Compound	Symmetry	Method	Shear modulus (Hill average) [GPa]	Young's modulus (Hill average) [GPa]	Highest zone-centre vibration of the computed cell [cm⁻¹]	Energy of mixing from Ba3Sr3Mg2 and Ba3Ca3Mg2 in the Immm structure [meV/atom]	Poisson's ratio (Hill average)	Longitudinal speed of sound in a polycrystal [km/s]
Ba6Sr5CaMg4	C2/m	PET-MAD-S 1.6 (machine-learned potential)	8.14	19.57	154.9	1.009	0.202	2.725